{"compound": "monoclinic zirconium(IV) oxide", "system": "complex of Ti incorporated on the Zr sublattice and F incorporated on the O sublattice (TiZr–FO), charge -1, spin 1, on the O site with 3 Zr at a mean 2.09 Å, about C1 symmetry, nucleus: O with 3 Zr at 2.11 to 2.22 Å and 1 Ti at 2.18 Å, 2.18 Å from the atom with the most spin", "method": "PBEsol on HSE06 geometries", "isotropic ¹⁷O hyperfine coupling a [MHz]": 1.99, "axial ¹⁷O hyperfine coupling b (A∥ = a + 2b) [MHz]": -1.82, "quadrupole coupling eQVzz/h of ¹⁷O [MHz]": 0.63, "net spin on the atom (in its Voronoi cell) [electrons]": 0.046}
{"compound": "monoclinic hafnium(IV) oxide", "system": "Os incorporated on the Hf sublattice (OsHf), charge -1, spin 1/2, about C1 symmetry, nucleus: O with 1 Os at 2.01 Å and 2 Hf at 2.03 to 2.07 Å, 2.01 Å from the atom with the most spin", "method": "HSE06", "isotropic ¹⁷O hyperfine coupling a [MHz]": -1.61, "axial ¹⁷O hyperfine coupling b (A∥ = a + 2b) [MHz]": -5.24, "quadrupole coupling eQVzz/h of ¹⁷O [MHz]": -3.39, "field-gradient asymmetry η": 0.75, "net spin on the atom (in its Voronoi cell) [electrons]": 0.030, "net p spin on the atom (in its PAW sphere) [electrons]": 0.013}
{"compound": "alpha-aluminum(III) oxide", "system": "complex of Zn incorporated on the Al sublattice and Ge incorporated on the Al sublattice (ZnAl–GeAl), charge +1, spin 1/2, about C1 symmetry, nucleus: O with 4 Al at 1.86 to 1.98 Å, 4.62 Å from the atom with the most spin", "method": "DD-PBE0 on HSE06 geometries", "isotropic ¹⁷O hyperfine coupling a [MHz]": -3.58, "axial ¹⁷O hyperfine coupling b (A∥ = a + 2b) [MHz]": -4.49, "quadrupole coupling eQVzz/h of ¹⁷O [MHz]": 2.02, "net spin on the atom (in its Voronoi cell) [electrons]": 0.025}